Computed values

| compound | space group | system | theory | remark | result |
|---|---|---|---|---|---|
| gaseous HBr⁻ | - | doublet, in loosely held pieces, anion of: hydrogen bromide | ωB97X-D3(BJ) | the ion is at best metastable | Hirshfeld charge on Br -0.79 e; Hirshfeld charge on H -0.21 e; spin population (Hirshfeld) of the bromine atom 0.28; spin population (Hirshfeld) of the hydrogen atom 0.72 |
| Pb$_2$Pd | I4/mcm, #140 | r2SCAN-optimized geometry | r²SCAN + Boltzmann transport with a constant mean free path | this method missed its lab check; the bands' parts of the mean Hall coefficient nearly cancel, so unequal scattering could change even its sign | 295 K Hall concentration (unsigned, from the mean Hall coefficient) 4.54 ×10²² cm⁻³; μ$_H$/λ at 295 K (mean free path λ in nm) 1.12 cm2/V·s |
| AlCl* → Al* + Cl* on Al-terminated Al$_3$Ti(110) | - | - | optB88-vdW//rev-vdW-DF2 | this method puts whole depositions too far uphill | Δ$_r$E for separately adsorbed species 0.28 eV |
| gas-phase ion-pair formation e⁻ + Si(allyl)Cl3 → SiCl3⁻ + allyl⁺ + e⁻ | - | - | ωB97M-V//ωB97X-D3(BJ) | not checked against measurements | thermochemical threshold E$_{th}$(0 K) 8.35 eV |
| a free-standing (101) film of 8 cation layers cut from polar orthorhombic (Pca21) HfO2 | - | polar axis c, with 3 H2O taken up on each face per 36 Å² cell | r²SCAN+rVV10 | not checked against measurements; it may have no barrier to the lower form; only metastable | interlayer spacing between cation layers 1 and 2 (numbered from the positively polarized surface) 1.597 Å; interlayer spacing between cation layers 2 and 3 (numbered from the positively polarized surface) 1.883 Å; interlayer spacing between cation layers 3 and 4 (numbered from the positively polarized surface) 1.815 Å; interlayer spacing between cation layers 4 and 5 (numbered from the positively polarized surface) 1.838 Å; interlayer spacing between cation layers 5 and 6 (numbered from the positively polarized surface) 1.843 Å; interlayer spacing between cation layers 6 and 7 (numbered from the positively polarized surface) 1.814 Å |
| an extra In atom in amorphous Si3N4 | - | Fermi level at mid-gap | HSE06 on r²SCAN geometries | not checked against measurements; a learned potential made the glass; the guest binds to a flaw of the glass in some cells | equilibrium charge state 1 e |
| tetragonal (P42/nmc) Hf$_{0.25}$Zr$_{0.75}$O$_2$ doped with 3.12 at.% Ge (cation basis) | - | zero pressure, one Zr$_{24}$Hf$_7$GeO$_{64}$ SQS | r²SCAN+rVV10 | not checked against measurements | pseudocubic short-axis length 5.068 Å; intermediate pseudocubic lattice parameter 5.069 Å; long-axis lattice parameter of the pseudocubic cell 5.193 Å |
| AlCu(111) slab | C2/m, #12 | outer planes as cut: Cu/AlCu/Cu/Al2 at depths of 0.0/0.3/0.7/1.4 Å, axes: 12.1 × 4.1 × 6.9 Å | r²SCAN+rVV10//rev-vdW-DF2 | not checked against measurements | specific surface energy (at mid-range chemical potentials) 1.90 J m-2 |
| non-crystalline In-Zn oxide of metal composition In:Zn = 1:3 | - | In atom (with a share of the trapped electrons; neighbours O at 2.17, 2.22, 2.24 and 2.52 Å; nearest metal Zn at 2.82 Å; 1.39 Å from the defect) at an O vacancy (charge 0; the missing O was bonded to 2 In and 2 Zn; nearest metals In at 1.4 Å, Zn at 2.1 Å, In at 2.7 Å, Zn at 3.2 Å and Zn at 3.3 Å) | HSE06 on r²SCAN geometries | such values missed their lab check, which had only other elements; a learned potential made the glass; includes a lasting rearrangement of the glass | ¹¹⁵In C_Q -263 MHz; η (EFG) 0.51 |
| Si0.5Ge0.5(100)-(2×1), with one H on each dimer atom | - | band of the bend of SiH bonded to two Ge and Si (4 modes per cell) at the reacting site before the step Si-H* + Hf(NMe2)4 → Si-Hf(NMe2)3* + HNMe2, 1.2 nm² cell | r²SCAN+rVV10 | not checked against measurements; this method's intensities are noisy on Si and Ge, and weak ones by twofold or more; one random arrangement of the alloy | IR intensity per cell with the field normal to the surface 1.0 km/mol |
| substrate-free ZrO$_2$ film with a thickness of 5 cation layers, cut parallel to the (111) plane of the polar Pca21 crystal | - | c-axis polarization, 1 H$_2$O added to each side of the slab, in-plane cell area 46 Å² | r²SCAN+rVV10 | not checked against measurements; includes the effect of the field from its faces' net charge; it may have no barrier to the lower form; only metastable | slab energy in excess of the bulk crystal and free H$_2$O at 0 K, divided by the total area of both surfaces 1.004 J m-2; ΔE vs. bulk m-phase (P21/c) and free H$_2$O at 0 K 321.6 meV per cation; ΔE above the lowest-energy configuration found for the same film 11 meV per cation |
| clean copper (111) surface | - | reaction [C8H17S]* + Hf(NMe2)4 → NMe2* + [C8H17S]Hf(NMe2)3 (Hf(NMe2)4 = tetrakis(dimethylamido)hafnium) at a full inhibitor layer of 1-octanethiol (bound by OctSH → C8H17S* + ½ H2; 6.1 per nm²), less one molecule per cell,, 1.48 nm² surface unit cell, gas-phase pressure of 10 Pa | transition-state theory on rev-vdW-DF2//r²SCAN+rVV10 | not checked against measurements; from a constrained structure, not a true saddle; the final products' energy is unknown; with estimated vibrations | log10 of net reaction events per site per second at 150 °C, disregarding competing reactions -73.6; log10 of net reaction events per site per second at 250 °C, disregarding competing reactions -60.6; log10 of net reaction events per site per second at 350 °C, disregarding competing reactions -51.7 |
| gas-phase dissociation AlCl3(SMe2)⁻ (in loosely held pieces) → AlCl2(SMe2) + Cl⁻ | - | - | ωB97M-V//ωB97X-D3(BJ) | not checked against measurements | dissociation energy at 0 K 2.87 eV |
| cleavage of CHCC* into CH* and C2* on δ-Ni$_2$Si(100) terminated by Ni (axis convention b < a < c) | - | - | optB88-vdW//rev-vdW-DF2 | the same calculation in rev-vdW-DF2 missed its lab check | E$_{TS}$ − E$_{IS}$, with the adsorbed reactant as initial state 1.47 eV |
| SiCl$_2$F* → SiCl$_2$* + F* on Co/Si-terminated CoSi(100) | - | - | RPBE//rev-vdW-DF2 | the top lies below the separated reactants or products | E$_{TS}$ − E$_{IS}$, with the adsorbed reactant as initial state 0.36 eV |
| pristine Ir(111) surface | - | reaction CoCp(CO)2 → Co(C5H5)(CO)* + CO* (dissociative adsorption), 1.02 nm² supercell | rev-vdW-DF2//r²SCAN+rVV10 | not checked against measurements | best-site reaction energy, separated reactants to product (best of the sites found) -3.17 eV |